SnBr2 (P63/m); HSE06; formation enthalpy -0.85 eV atom⁻¹; vs observed: SnBr2 (Pnma): formation enthalpy = -63.6 kcal/mol (single crystal, 298 K)
tetragonal Mo3Pt2Cu3 (P-4m2), Ir substituting for Pt (Ir(Pt)) (next to 8 Cu and 4 Mo), 1 in 8; BLYP (remark: doubtful: it includes the strain energy of another functional's geometry); substitutional energy 0.33 eV
stannite copper zinc germanium selenide, Pt substituting for Zn (Pt(Zn)), 1 in 4; r2SCAN; unit-cell edge length a 5.592 angstrom; c 11.15 angstrom; mean distance between the dopant and its 4 nearest neighbours 2.456 angstrom; change in average atomic volume 0.098 %
tetragonal NbPd14Au (P4/mmm), neutral Pd vacancy (V(Pd)) (site 2 of 5), 32-atom cell; mBEEF; density of electronic states g(E) within roughly 0.4 eV on either side of the Fermi level 1.053 states/eV per atom